The Ir_Co defect in CoSi2 (Fm-3m) was studied in RPBE (remark: not checked against measurements), where its formation energy relative to that of Ir's most stable site (extreme Co-rich limit, where a native defect costs no energy) equals 0.00 eV, its formation energy relative to that of Ir's most stable site (extreme Si-rich limit, where a native defect costs no energy) equals 0.00 eV and its formation energy relative to that of Ir's most stable site (chemical potentials midway between their two extremes) equals 0.00 eV.